Calculated properties

GeO2, (001) film, about 11 Å thick by GGA-PBE → computed Eg (direct) 2.043 eV
orthorhombic Si3C2Ge (C222_1) by HSE06@PBE → computed Eg (direct) 1.004 eV
Al2PAs (R3m) by HSEsol → computed Eg (direct) 2.855 eV
trigonal BaAlSiH (P3m1), (11-20)-oriented surface, t_film = 8.6 Å by GGA-PBE → computed Eg (direct) 0.711 eV